With PET-OMAD-S (machine-learned potential), we obtain for tetragonal In4SbSe3 (I4/mmm, no. 139) a volume of 25.0 Å³/atom.
With HSE12s, we obtain for MgCeNi2P2 (P-3m1) a volume of 15.0 Å³/atom.
With DFT (LDA), we obtain for trigonal ZnHfF6 (P-31c, no. 163) a volume of 11.9 Å³/atom.
With SevenNet-l3i5 (machine-learned potential), we obtain for In3Ga2As5 (C2) a volume of 27.2 Å³/atom.